Simulation summary

Within r²SCAN+rVV10, P6/mmm YbSi2(11-20) on Fm-3m SrF2(111) is found to have a closest atomic contact across the interface of 2.23 angstrom and an interfacial dipole energy of 0.575 eV.
tetragonal CoPt(001) on top of cubic AlAs(100) was studied in r²SCAN+rVV10, where its closest atomic contact across the interface equals 2.44 angstrom and its interfacial dipole energy equals -0.526 eV.